{"compound": "α-cristobalite SiO2(101) with 4.9 single silanols per nm²", "system": "O atom (in Cl3H2HfO3Ti; bonded to H and Hf; accepting an H bond from O) of the adsorbed product of the step Hf-O-H* + TiCl4 → Hf-O-TiCl3* + HCl (earlier: HfCl4 binds at O-H and loses Cl as HCl, then H2O replaces the grafted group's Cl with OH, releasing HCl (three times)), coverage 0.61 per nm²", "method": "r²SCAN ΔSCF on r²SCAN+rVV10 geometries", "remark": "its lab check passed, but had no case like this; the product may have lower forms", "O 1s binding energy (referenced to the vacuum level of the adsorbate-free surface, calibrated to one measured line) [eV]": 538.19, "O 1s BE shift from the substrate signal [eV]": 0.22, "O 1s initial-state shift vs. the substrate line [eV]": 0.30, "screening component of the substrate-referenced oxygen 1s binding-energy shift [eV]": -0.08}